According to LAK on r²SCAN geometries, an O atom (bonded to 1 In, 1 Ga and 2 Zn at 1.87 to 2.19 Å) in a-InGaZnO4 cooled at a rate of 270 × 10¹² K/s (defect-free, quenched sample 3) (remark: such values missed their lab check; a learned potential made the glass) has a ¹⁷O QCC (C_Q) of -1.96 MHz.